Relaxed structures from a DFT study of interstitial He at the 1/2⟨110⟩ edge dislocation in Au (Fm-3m)

They can include metastable forms and reference structures, such as a clean host or a free molecule. Learned potentials proposed many of the starting structures, and made any amorphous part.

The defect in the dipole's cell (Au744He), relaxed in PBEsol with the first 504 atoms held:
745
Lattice="45.2454 0 0 0.075 28.1256 2.5003 0 0 10.0012" pbc="T T T"
Au 8.725 1.284 0.74
Au 23.876 1.319 0.722
Au 11.742 1.388 0.701
Au 14.77 1.437 0.68
Au 17.816 1.442 0.676
Au 20.855 1.407 0.688
Au 36.059 7.801 0.727
Au 38.954 7.782 0.73
Au 41.85 7.791 0.73
Au 44.748 7.834 0.726
Au 2.397 7.917 0.72
Au 30.279 7.947 0.721
Au 33.164 7.853 0.723
Au 5.265 8.04 0.729
Au 27.429 8.082 0.746
Au 29.917 1.037 0.81
Au 5.706 1.143 0.784
Au 26.898 1.184 0.766
Au 8.085 8.195 0.786
Au 24.631 8.24 0.828
Au 10.857 8.327 0.906
Au 21.872 8.342 0.965
Au 19.122 8.338 1.106
Au 13.607 8.359 1.054
Au 16.362 8.323 1.15
Au 13.216 3.692 1.431
Au 16.287 3.703 1.404
Au 19.368 3.695 1.414
Au 7.133 3.493 1.539
Au 25.469 3.533 1.517
Au 10.166 3.622 1.484
Au 22.427 3.647 1.46
Au 31.498 3.261 1.604
Au 4.117 3.352 1.584
Au 28.494 3.389 1.567
Au 40.397 10.148 1.553
Au 0.866 10.234 1.57
Au 34.683 10.187 1.561
Au 37.539 10.153 1.553
Au 43.256 10.17 1.56
Au 3.706 10.35 1.588
Au 31.834 10.263 1.575
Au 29.002 10.393 1.602
Au 6.524 10.511 1.628
Au 26.188 10.561 1.65
Au 9.333 10.673 1.691
Au 23.378 10.706 1.72
Au 29.161 17.584 1.653
Au 26.344 17.747 1.695
Au 9.23 17.838 1.727
Au 12.082 17.915 1.736
Au 14.941 17.947 1.742
Au 17.8 17.95 1.741
Au 20.657 17.926 1.733
Au 23.508 17.863 1.718
Au 12.148 10.764 1.77
Au 14.959 10.774 1.836
Au 17.758 10.766 1.849
Au 20.563 10.766 1.799
Au 14.734 5.961 2.128
Au 17.836 5.956 2.11
Au 11.62 5.932 2.216
Au 20.948 5.943 2.174
Au 27.104 5.74 2.337
Au 8.536 5.837 2.303
Au 24.056 5.868 2.272
Au 38.944 5.437 2.425
Au 33.065 5.519 2.405
Au 36.009 5.46 2.419
Au 44.818 5.5 2.414
Au 2.53 5.586 2.391
Au 30.101 5.614 2.378
Au 5.511 5.705 2.356
Au 33.307 12.6 2.413
Au 30.476 12.711 2.441
Au 22.379 27.209 2.439
Au 13.37 27.258 2.431
Au 16.373 27.289 2.425
Au 19.377 27.273 2.427
Au 5.064 12.825 2.466
Au 27.656 12.873 2.475
Au 7.881 12.995 2.504
Au 24.837 13.035 2.514
Au 10.707 13.117 2.546
Au 28.402 26.956 2.511
Au 7.366 27.061 2.485
Au 25.385 27.099 2.469
Au 10.372 27.181 2.451
Au 22.01 13.134 2.558
Au 13.537 13.169 2.586
Au 16.361 13.175 2.608
Au 19.182 13.169 2.596
Au 27.915 20.058 2.553
Au 7.691 20.152 2.58
Au 10.581 20.245 2.574
Au 25.055 20.183 2.568
Au 13.479 20.298 2.568
Au 16.376 20.317 2.565
Au 19.271 20.307 2.564
Au 22.166 20.265 2.566
Au 10.233 1.343 3.22
Au 25.387 1.255 3.243
Au 13.253 1.419 3.188
Au 16.292 1.444 3.176
Au 19.338 1.43 3.18
Au 22.366 1.37 3.203
Au 34.611 7.822 3.225
Au 37.507 7.788 3.229
Au 40.402 7.783 3.231
Au 43.299 7.808 3.229
Au 0.952 7.87 3.223
Au 31.719 7.895 3.221
Au 3.836 7.973 3.221
Au 28.848 8.009 3.228
Au 6.682 8.115 3.25
Au 31.423 0.972 3.329
Au 28.408 1.109 3.289
Au 7.216 1.216 3.263
Au 26.023 8.162 3.279
Au 9.475 8.27 3.34
Au 31.921 15.035 3.265
Au 29.1 15.185 3.305
Au 6.448 15.313 3.343
Au 26.282 15.355 3.34
Au 23.248 8.304 3.393
Au 9.273 15.454 3.371
Au 12.109 15.536 3.394
Au 20.619 15.545 3.396
Au 23.454 15.48 3.37
Au 14.947 15.566 3.411
Au 17.783 15.567 3.412
Au 9.021 22.534 3.402
Au 26.699 22.46 3.42
Au 11.973 22.612 3.381
Au 20.78 22.63 3.375
Au 23.728 22.563 3.391
Au 14.911 22.654 3.371
Au 17.844 22.66 3.369
Au 12.233 8.358 3.48
Au 20.498 8.352 3.541
Au 29.707 22.328 3.465
Au 14.983 8.34 3.616
Au 17.743 8.322 3.647
Au 14.748 3.701 3.913
Au 17.829 3.701 3.905
Au 20.9 3.68 3.934
Au 26.984 3.461 4.044
Au 8.648 3.562 4.013
Au 23.95 3.597 3.988
Au 11.689 3.666 3.956
Au 32.992 3.211 4.118
Au 29.999 3.321 4.088
Au 5.622 3.421 4.063
Au 38.968 10.148 4.053
Au 33.257 10.219 4.068
Au 36.11 10.166 4.057
Au 41.827 10.155 4.056
Au 44.685 10.196 4.064
Au 2.288 10.285 4.078
Au 30.415 10.321 4.086
Au 5.117 10.426 4.105
Au 27.593 10.475 4.123
Au 30.565 17.499 4.123
Au 7.929 10.596 4.157
Au 24.784 10.642 4.183
Au 10.74 10.73 4.23
Au 27.755 17.67 4.177
Au 7.81 17.78 4.218
Au 24.928 17.812 4.209
Au 10.655 17.883 4.233
Au 13.511 17.936 4.24
Au 19.228 17.942 4.238
Au 22.084 17.901 4.227
Au 16.371 17.952 4.243
Au 28.315 24.678 4.233
Au 7.445 24.777 4.207
Au 25.305 24.813 4.193
Au 10.434 24.886 4.177
Au 22.317 24.912 4.167
Au 13.409 24.956 4.161
Au 16.376 24.985 4.156
Au 19.343 24.97 4.157
Au 21.971 10.748 4.261
Au 13.555 10.776 4.307
Au 19.159 10.769 4.331
Au 16.359 10.767 4.351
Au 16.286 5.958 4.608
Au 19.389 5.955 4.633
Au 22.508 5.913 4.725
Au 13.179 5.955 4.667
Au 7.017 5.772 4.833
Au 25.588 5.808 4.809
Au 10.07 5.893 4.764
Au 37.477 5.444 4.924
Au 1.049 5.539 4.904
Au 34.539 5.485 4.914
Au 43.346 5.471 4.921
Au 4.016 5.642 4.875
Au 31.586 5.562 4.893
Au 28.608 5.674 4.86
Au 31.89 12.647 4.927
Au 34.725 12.567 4.901
Au 11.871 27.226 4.939
Au 20.878 27.247 4.931
Au 14.871 27.28 4.927
Au 17.875 27.287 4.926
Au 3.654 12.743 4.95
Au 29.065 12.788 4.957
Au 6.472 12.912 4.985
Au 26.247 12.959 4.994
Au 9.293 13.065 5.025
Au 23.424 13.094 5.036
Au 29.327 19.981 5.028
Au 29.913 26.883 5.034
Au 26.892 27.03 4.989
Au 8.871 27.126 4.967
Au 23.88 27.16 4.952
Au 12.122 13.151 5.067
Au 14.95 13.175 5.101
Au 17.771 13.173 5.106
Au 20.595 13.158 5.079
Au 26.49 20.126 5.065
Au 9.134 20.204 5.078
Au 23.612 20.23 5.068
Au 12.03 20.277 5.071
Au 14.928 20.312 5.066
Au 17.823 20.316 5.064
Au 20.719 20.291 5.065
Au 8.725 1.284 5.741
Au 23.876 1.319 5.722
Au 11.742 1.388 5.702
Au 14.77 1.437 5.68
Au 17.816 1.442 5.676
Au 20.855 1.407 5.689
Au 36.059 7.801 5.728
Au 38.954 7.782 5.73
Au 41.85 7.791 5.731
Au 44.748 7.834 5.727
Au 2.397 7.917 5.721
Au 30.279 7.947 5.722
Au 33.164 7.853 5.723
Au 5.265 8.04 5.729
Au 27.429 8.082 5.746
Au 29.917 1.037 5.81
Au 5.706 1.143 5.785
Au 26.898 1.184 5.767
Au 8.085 8.195 5.787
Au 24.631 8.24 5.829
Au 30.51 15.104 5.785
Au 27.692 15.272 5.823
Au 10.857 8.327 5.907
Au 7.859 15.39 5.858
Au 24.869 15.425 5.856
Au 10.69 15.503 5.884
Au 22.037 15.52 5.884
Au 13.528 15.556 5.904
Au 16.365 15.569 5.914
Au 19.2 15.56 5.907
Au 28.197 22.396 5.94
Au 25.21 22.516 5.904
Au 10.499 22.578 5.89
Au 13.443 22.638 5.875
Au 19.311 22.649 5.871
Au 22.252 22.601 5.881
Au 16.378 22.661 5.87
Au 21.872 8.342 5.966
Au 19.122 8.338 6.106
Au 13.607 8.359 6.054
Au 16.362 8.323 6.15
Au 13.216 3.692 6.431
Au 16.287 3.703 6.404
Au 19.368 3.695 6.415
Au 7.133 3.493 6.54
Au 25.469 3.533 6.517
Au 10.166 3.622 6.485
Au 22.427 3.648 6.46
Au 31.498 3.261 6.605
Au 4.117 3.352 6.585
Au 28.494 3.389 6.568
Au 40.397 10.148 6.554
Au 0.866 10.234 6.57
Au 34.683 10.187 6.562
Au 37.539 10.153 6.554
Au 43.256 10.17 6.56
Au 3.706 10.35 6.589
Au 31.834 10.263 6.576
Au 29.002 10.393 6.602
Au 6.524 10.511 6.628
Au 26.188 10.561 6.65
Au 9.333 10.673 6.692
Au 23.378 10.706 6.721
Au 29.161 17.584 6.653
Au 26.344 17.747 6.696
Au 9.23 17.838 6.727
Au 12.082 17.915 6.737
Au 14.941 17.947 6.742
Au 17.8 17.95 6.742
Au 20.657 17.926 6.733
Au 23.508 17.863 6.719
Au 26.807 24.749 6.711
Au 8.942 24.836 6.69
Au 11.923 24.926 6.667
Au 20.829 24.947 6.661
Au 23.809 24.867 6.678
Au 14.893 24.976 6.658
Au 17.859 24.983 6.656
Au 12.148 10.764 6.77
Au 14.959 10.774 6.837
Au 17.758 10.766 6.85
Au 20.563 10.766 6.8
Au 29.828 24.605 6.759
Au 14.734 5.961 7.129
Au 17.836 5.956 7.11
Au 11.62 5.933 7.217
Au 20.948 5.943 7.175
Au 27.104 5.74 7.338
Au 8.536 5.837 7.304
Au 24.056 5.868 7.272
Au 38.944 5.437 7.426
Au 33.065 5.519 7.405
Au 36.009 5.46 7.42
Au 44.818 5.5 7.414
Au 2.53 5.586 7.392
Au 30.101 5.614 7.378
Au 5.511 5.705 7.356
Au 33.307 12.6 7.414
Au 30.476 12.711 7.442
Au 22.379 27.209 7.44
Au 13.37 27.258 7.432
Au 16.373 27.289 7.426
Au 19.377 27.273 7.427
Au 5.064 12.825 7.467
Au 27.656 12.873 7.475
Au 7.881 12.995 7.505
Au 24.837 13.035 7.515
Au 10.707 13.117 7.547
Au 28.402 26.956 7.511
Au 7.366 27.061 7.486
Au 25.385 27.099 7.47
Au 10.372 27.181 7.452
Au 22.01 13.134 7.559
Au 13.537 13.169 7.587
Au 16.361 13.175 7.608
Au 19.182 13.169 7.597
Au 27.915 20.058 7.553
Au 7.691 20.152 7.581
Au 10.581 20.245 7.575
Au 25.055 20.183 7.569
Au 13.479 20.298 7.568
Au 16.376 20.317 7.565
Au 19.271 20.307 7.565
Au 22.166 20.265 7.567
Au 10.233 1.343 8.22
Au 25.387 1.255 8.244
Au 13.253 1.419 8.188
Au 16.292 1.444 8.177
Au 19.338 1.43 8.18
Au 22.366 1.37 8.203
Au 34.611 7.822 8.226
Au 37.507 7.788 8.23
Au 40.402 7.783 8.231
Au 43.299 7.808 8.229
Au 0.952 7.87 8.224
Au 31.719 7.895 8.221
Au 3.836 7.973 8.222
Au 28.848 8.009 8.229
Au 31.423 0.972 8.329
Au 28.408 1.109 8.289
Au 7.216 1.216 8.263
Au 6.682 8.115 8.25
Au 26.023 8.162 8.279
Au 9.475 8.27 8.34
Au 31.921 15.035 8.265
Au 29.1 15.185 8.305
Au 6.448 15.313 8.344
Au 26.282 15.355 8.34
Au 23.248 8.304 8.393
Au 9.273 15.454 8.372
Au 12.109 15.536 8.395
Au 20.619 15.545 8.397
Au 23.454 15.48 8.37
Au 14.947 15.566 8.411
Au 17.783 15.567 8.413
Au 9.021 22.534 8.402
Au 26.699 22.46 8.421
Au 11.973 22.612 8.381
Au 20.78 22.63 8.375
Au 23.728 22.563 8.391
Au 14.911 22.654 8.372
Au 17.844 22.66 8.37
Au 12.233 8.358 8.481
Au 20.498 8.352 8.541
Au 29.707 22.328 8.466
Au 14.983 8.34 8.616
Au 17.743 8.322 8.647
Au 14.749 3.701 8.913
Au 17.829 3.701 8.905
Au 20.9 3.68 8.934
Au 26.984 3.461 9.044
Au 8.648 3.562 9.013
Au 23.95 3.597 8.989
Au 11.689 3.666 8.957
Au 32.992 3.211 9.118
Au 29.999 3.321 9.088
Au 5.622 3.421 9.064
Au 38.968 10.148 9.053
Au 33.257 10.219 9.068
Au 36.11 10.166 9.057
Au 41.827 10.155 9.056
Au 44.685 10.196 9.065
Au 2.288 10.285 9.078
Au 30.415 10.321 9.087
Au 5.117 10.426 9.106
Au 27.593 10.475 9.123
Au 30.565 17.499 9.123
Au 7.928 10.596 9.157
Au 24.784 10.642 9.183
Au 10.74 10.73 9.23
Au 27.755 17.67 9.177
Au 7.81 17.78 9.219
Au 24.928 17.812 9.209
Au 10.655 17.883 9.233
Au 13.511 17.936 9.24
Au 19.228 17.942 9.238
Au 22.084 17.901 9.227
Au 16.371 17.952 9.243
Au 28.315 24.678 9.234
Au 7.445 24.777 9.207
Au 25.305 24.813 9.193
Au 10.434 24.886 9.177
Au 22.317 24.912 9.168
Au 13.409 24.956 9.161
Au 16.376 24.985 9.156
Au 19.343 24.97 9.158
Au 21.971 10.748 9.261
Au 13.555 10.776 9.308
Au 19.159 10.769 9.332
Au 16.359 10.767 9.352
Au 16.286 5.958 9.609
Au 19.389 5.955 9.633
Au 22.508 5.913 9.726
Au 13.179 5.955 9.667
Au 7.017 5.772 9.833
Au 25.588 5.808 9.81
Au 10.07 5.893 9.765
Au 37.477 5.444 9.924
Au 1.049 5.539 9.905
Au 34.539 5.485 9.914
Au 43.346 5.471 9.921
Au 4.016 5.642 9.875
Au 31.586 5.562 9.893
Au 28.608 5.674 9.86
Au 31.89 12.647 9.928
Au 34.725 12.567 9.902
Au 11.871 27.226 9.94
Au 20.878 27.247 9.932
Au 14.871 27.28 9.928
Au 17.875 27.287 9.926
Au 3.654 12.743 9.951
Au 29.065 12.788 9.958
Au 6.472 12.912 9.985
Au 26.247 12.959 9.995
Au 9.293 13.065 10.026
Au 23.424 13.094 10.037
Au 29.327 19.981 10.028
Au 29.913 26.883 10.034
Au 26.892 27.03 9.989
Au 8.871 27.126 9.967
Au 23.88 27.16 9.953
Au 12.122 13.151 10.068
Au 14.95 13.175 10.101
Au 17.771 13.173 10.107
Au 20.595 13.158 10.08
Au 26.49 20.126 10.065
Au 9.134 20.204 10.079
Au 23.612 20.23 10.069
Au 12.03 20.277 10.071
Au 14.928 20.312 10.066
Au 17.823 20.316 10.065
Au 20.719 20.291 10.066
Au 30.51 15.104 10.786
Au 27.692 15.272 10.824
Au 7.859 15.39 10.859
Au 24.869 15.425 10.856
Au 10.69 15.503 10.884
Au 22.037 15.52 10.884
Au 13.528 15.556 10.905
Au 16.365 15.569 10.915
Au 19.2 15.56 10.907
Au 28.197 22.396 10.941
Au 25.21 22.516 10.904
Au 10.499 22.578 10.89
Au 13.443 22.638 10.875
Au 19.311 22.649 10.872
Au 22.252 22.601 10.882
Au 16.378 22.661 10.87
Au 26.807 24.749 11.712
Au 8.942 24.836 11.691
Au 11.923 24.926 11.668
Au 20.829 24.947 11.661
Au 23.809 24.867 11.679
Au 14.893 24.976 11.658
Au 17.859 24.983 11.656
Au 29.828 24.605 11.759
Au 41.926 0.804 0.837
Au 32.921 0.929 0.848
Au 44.904 0.889 0.809
Au 2.678 1.019 0.799
Au 38.959 0.783 0.855
Au 35.919 0.864 0.877
Au 43.188 17.326 1.54
Au 37.471 3.116 1.632
Au 40.424 3.107 1.634
Au 1.106 3.238 1.598
Au 34.484 3.181 1.631
Au 43.376 3.151 1.62
Au 34.772 17.323 1.553
Au 0.755 17.404 1.596
Au 31.965 17.421 1.601
Au 3.57 17.54 1.657
Au 6.394 17.7 1.704
Au 41.709 19.74 2.225
Au 36.216 19.723 2.322
Au 38.949 19.696 2.28
Au 41.876 5.449 2.425
Au 36.143 12.537 2.396
Au 38.982 12.521 2.391
Au 41.821 12.531 2.397
Au 44.658 12.576 2.414
Au 2.244 12.674 2.436
Au 33.477 19.765 2.415
Au 44.457 19.765 2.36
Au 2.022 19.86 2.464
Au 30.718 19.897 2.499
Au 4.843 19.999 2.54
Au 43.526 26.669 2.505
Au 1.327 26.811 2.515
Au 4.356 26.944 2.512
Au 40.553 26.585 2.575
Au 34.423 26.737 2.612
Au 31.415 26.823 2.563
Au 37.434 26.699 2.651
Au 34.748 14.943 3.237
Au 37.573 14.906 3.217
Au 40.398 14.905 3.219
Au 43.224 14.931 3.238
Au 43.414 0.841 3.326
Au 1.162 0.949 3.298
Au 4.192 1.083 3.293
Au 0.809 15.007 3.271
Au 3.628 15.144 3.311
Au 0.297 22.182 3.258
Au 37.457 0.801 3.353
Au 40.438 0.79 3.352
Au 34.426 0.887 3.365
Au 3.185 22.294 3.388
Au 6.091 22.418 3.408
Au 42.134 22.115 3.553
Au 32.747 22.21 3.562
Au 35.827 22.148 3.688
Au 38.831 22.118 3.949
Au 36.178 17.306 4.03
Au 38.983 17.305 4.003
Au 41.777 17.306 4.017
Au 35.985 3.138 4.127
Au 38.945 3.106 4.135
Au 41.898 3.122 4.131
Au 44.861 3.191 4.108
Au 2.606 3.293 4.089
Au 44.598 17.345 4.061
Au 33.37 17.363 4.078
Au 2.164 17.468 4.128
Au 4.98 17.619 4.184
Au 43.619 24.425 4.175
Au 1.449 24.539 4.225
Au 4.463 24.667 4.225
Au 31.334 24.543 4.295
Au 40.557 24.31 4.353
Au 34.357 24.452 4.373
Au 37.387 24.418 4.451
Au 40.36 19.781 4.739
Au 37.593 19.717 4.792
Au 43.081 19.692 4.798
Au 40.41 5.437 4.926
Au 37.562 12.526 4.892
Au 40.401 12.521 4.893
Au 43.24 12.545 4.905
Au 0.83 12.616 4.924
Au 34.852 19.735 4.865
Au 0.625 19.8 4.905
Au 32.105 19.822 4.961
Au 3.431 19.929 5.008
Au 45.044 26.725 5.011
Au 2.84 26.875 5.013
Au 5.866 27.004 5.003
Au 6.268 20.073 5.063
Au 39.03 26.606 5.094
Au 42.034 26.633 5.055
Au 35.933 26.702 5.134
Au 32.922 26.77 5.091
Au 44.136 22.117 5.567
Au 36.161 14.923 5.726
Au 38.983 14.907 5.712
Au 41.81 14.907 5.724
Au 41.925 0.801 5.845
Au 32.925 0.927 5.849
Au 44.912 0.897 5.809
Au 2.677 1.018 5.794
Au 33.332 14.979 5.751
Au 44.642 14.955 5.753
Au 2.219 15.071 5.791
Au 5.037 15.225 5.828
Au 35.943 0.84 5.855
Au 38.934 0.799 5.861
Au 1.732 22.233 5.866
Au 4.632 22.355 5.9
Au 7.559 22.478 5.907
Au 31.215 22.262 6.004
Au 34.265 22.171 6.107
Au 37.327 22.124 6.302
Au 40.524 22.108 6.32
Au 37.583 17.309 6.513
Au 40.373 17.294 6.499
Au 43.192 17.297 6.537
Au 37.462 3.122 6.634
Au 40.42 3.106 6.635
Au 1.109 3.239 6.599
Au 34.491 3.173 6.621
Au 43.376 3.152 6.619
Au 34.773 17.324 6.554
Au 0.759 17.398 6.597
Au 31.965 17.422 6.601
Au 3.572 17.54 6.659
Au 6.395 17.7 6.705
Au 45.164 24.449 6.723
Au 2.964 24.605 6.723
Au 5.958 24.723 6.716
Au 42.068 24.389 6.807
Au 32.842 24.492 6.836
Au 35.867 24.425 6.908
Au 38.983 24.355 6.905
Au 36.223 19.711 7.322
Au 41.701 19.661 7.28
Au 44.495 19.73 7.35
Au 38.975 19.774 7.256
Au 41.875 5.449 7.425
Au 36.142 12.537 7.395
Au 38.983 12.522 7.39
Au 41.821 12.529 7.398
Au 44.658 12.573 7.415
Au 2.245 12.672 7.437
Au 33.481 19.768 7.415
Au 2.029 19.86 7.47
Au 30.72 19.896 7.499
Au 4.848 19.998 7.539
Au 43.55 26.672 7.536
Au 1.32 26.803 7.504
Au 4.353 26.941 7.509
Au 37.485 26.648 7.604
Au 40.509 26.633 7.594
Au 34.429 26.731 7.614
Au 31.415 26.823 7.565
Au 42.901 22.031 7.931
Au 34.747 14.942 8.238
Au 37.571 14.902 8.214
Au 40.399 14.904 8.217
Au 43.227 14.927 8.24
Au 43.41 0.839 8.318
Au 1.17 0.959 8.306
Au 4.194 1.087 8.295
Au 0.81 15.002 8.271
Au 3.628 15.144 8.311
Au 37.417 0.842 8.378
Au 40.444 0.782 8.353
Au 34.429 0.886 8.356
Au 0.344 22.174 8.378
Au 3.193 22.295 8.39
Au 6.089 22.418 8.406
Au 32.731 22.211 8.556
Au 35.756 22.137 8.672
Au 38.875 22.122 8.797
Au 36.178 17.304 9.031
Au 38.975 17.287 8.996
Au 41.785 17.301 9.023
Au 38.949 3.106 9.137
Au 41.899 3.123 9.128
Au 35.971 3.152 9.135
Au 44.858 3.189 9.11
Au 2.607 3.296 9.093
Au 44.601 17.341 9.069
Au 33.369 17.363 9.078
Au 2.162 17.468 9.13
Au 4.98 17.619 9.185
Au 43.635 24.382 9.24
Au 1.48 24.564 9.226
Au 4.47 24.669 9.224
Au 31.335 24.544 9.299
Au 37.391 24.404 9.406
Au 40.4 24.404 9.399
Au 34.355 24.453 9.377
He 41.537 22.096 9.673
Au 37.591 19.73 9.779
Au 40.319 19.718 9.769
Au 43.091 19.738 9.795
Au 40.41 5.438 9.927
Au 37.563 12.525 9.892
Au 40.402 12.521 9.893
Au 43.241 12.546 9.907
Au 0.829 12.618 9.926
Au 34.851 19.728 9.87
Au 0.619 19.805 9.931
Au 32.104 19.822 9.96
Au 3.432 19.93 10.009
Au 45.059 26.746 10.01
Au 2.851 26.888 10.015
Au 5.867 27.006 10.003
Au 6.267 20.073 10.066
Au 42.028 26.599 10.056
Au 35.944 26.698 10.117
Au 38.942 26.683 10.139
Au 32.925 26.771 10.092
Au 36.16 14.917 10.726
Au 38.985 14.898 10.713
Au 41.814 14.913 10.726
Au 33.332 14.978 10.752
Au 44.64 14.964 10.757
Au 2.219 15.07 10.791
Au 5.037 15.225 10.829
Au 43.979 22.134 10.891
Au 1.742 22.24 10.864
Au 4.644 22.356 10.904
Au 7.563 22.479 10.907
Au 31.224 22.263 11.011
Au 34.273 22.169 11.128
Au 37.28 22.136 11.212
Au 37.578 17.292 11.51
Au 40.382 17.284 11.504
Au 40.141 22.097 11.517
Au 42.072 24.243 11.715
Au 45.189 24.495 11.704
Au 2.972 24.609 11.731
Au 5.959 24.725 11.719
Au 32.847 24.491 11.839
Au 35.868 24.437 11.909
Au 38.867 24.441 11.957
